ordered Ga0.2Al0.8As in Imm2 was studied in GFN1-xTB (tight binding), where its B0 equals 65 GPa.
Within PBE, LiGaTe2 in R3m is found to have a B0 of 24 GPa.
Co2Ni3Si10 in Immm was studied in MACE-MPA-0 (machine-learned potential), where its B0 equals 187 GPa.
Within optB88-vdW, tetragonal HfO2 is found to have a B0 of 186 GPa. In the lab, HfO2 (PbCl2 type, Pnma) shows a bulk modulus of 340 GPa.
Within PBEsol, antiperovskite Sc3InB in Pm-3m is found to have a B0 of 82 GPa.
Within PET-MAD-S 1.6 (machine-learned potential), TaW3 in Ama2 is found to have a B0 of 227 GPa.
Within MACE-MPA-0 (machine-learned potential), CHfMoN in P3m1 is found to have a B0 of 249 GPa.
Within SevenNet-0 (machine-learned potential), Sn2BiTaO6 in R-3 is found to have a B0 of 74 GPa.